Calculated properties

Sc3HfZn4 (P4/mmm) by r²SCAN => bulk modulus 91 GPa
LuScGe2O7 (C2) by MS1 => CBM effective mass 0.45 m_e
Zr3P4 (I-43d) by SevenNet-l3i5 (machine-learned potential) (remark: without LO-TO splitting) => ω_max(Γ) 297 cm⁻¹
ordered Si0.5Ge0.5 (P-6m2), (10-10) in-plane biaxial strain of -1.5% by Hartree-Fock => theoretical band gap 6.1 eV; vs observed: Si0.5Ge0.5 (alloy, amorphous): optical gap 1.43 eV (film, hydrogenated a-Si,Ge:H, about 50 at.% Ge, magnetron sputtered, Tauc plot)
Ga6AlAsSb6 (R3m) by PBEsol => V/N 28 Å^3/atom
Au7Ni (I4/mmm) by PBEsol => theoretical band gap 0.0 eV
Sr2TeSe2 (I4/mmm) by r²SCAN => V/N 31 Å^3/atom
CaCu6Si2 (P4/mmm) by rMS-RPBEl (remark: doubtful: it includes the strain energy of another functional's geometry) => formation enthalpy -0.2 eV atom⁻¹
RhCo4Ga5 (P4/mmm) by HSE06 => density of electronic states g(E) within roughly 0.2 eV on either side of the Fermi level 0.316 states/eV per atom, spin polarization near the Fermi level -19.00 %, largest on-site spin moment 1.198 Bohr magnetons
Ta2MoMn (Fm-3m) by r²SCAN => D_calc 13.76 g/cm3, mean NN distance 2.719 Å, unit-cell edge length a 6.280 Å, average nearest-neighbor distance at the 8-coordinate Mn site 2.719 Å
TiWNi2Si2 (P2_1/m), at a pressure of 7.5 GPa by vdW-DF3-opt2 => density of electronic states g(E) within roughly 0.4 eV on either side of the Fermi level 0.609 states/eV per atom
CuMn3Ag2 (Pm) by HISS => theoretical band gap 0.0 eV
Sc3SbTe2 (C2/c) by PET-OMat-S (machine-learned potential) => formation enthalpy -1.1 eV atom⁻¹
Zr2PbP (P6_3/mmc) by LDA (remark: doubtful: the average over energy may be far from the value at the Fermi level itself, and can even change the other way) => density of electronic states g(E) within roughly 0.2 eV on either side of the Fermi level 0.745 states/eV per atom
C2H4S2 (Pna2_1), under +0.75% shear between [010] and [100] by r2SCAN+D3(BJ) => σ_shear 0.015 GPa
Eu2Zn7Al (P-4m2), under uniaxial strain of -1% in the [110] direction by MACE-MPA-0 (machine-learned potential) => V/N 20 Å^3/atom